clean ZrN(100), ordered monolayer of the thiol C6H6S (R-SH → RS* + ½ H2, R = phenyl), molecules packed at 3.82 per nm², 2 to a cell
functional: BEEF-vdW on rev-vdW-DF2 geometries
remark: not checked against measurements
reaction energy per molecule relative to the uncoated surface and gas-phase molecules (negative = favorable): -1.84 eV
WF of the uncoated surface: 2.71 eV

clean NiAl(110), ordered monolayer of the alkyne C8H6 (R-C≡CH → RCC* + ½ H2, R = phenyl), molecules packed at 3.46 per nm², 2 to a cell
functional: r2SCAN+rVV10 on rev-vdW-DF2 geometries
remark: not checked against measurements
reaction energy per molecule relative to the uncoated surface and gas-phase molecules (negative = favorable): -1.72 eV
WF of the uncoated surface: 4.88 eV